Simulation summary

Sr2ZnPAs (Cmc21), (110) surface, 16.3 Å film by optB88-vdW → ionization energy 2.98 eV
Bi2In3SbTe9 (Cm), two-dimensional crystal, 2 layers by LDA (remark: doubtful) → ionization energy 5.29 eV
GdZnAsO (P4/nmm), (1 0 0) surface plane, 5.9 Å film by HSE06 → ionization energy 3.81 eV
wurtzite-derived beryllium silicon nitride, (1 0 0) surface plane, 7.5 Å film by r2SCAN → ionization energy 5.88 eV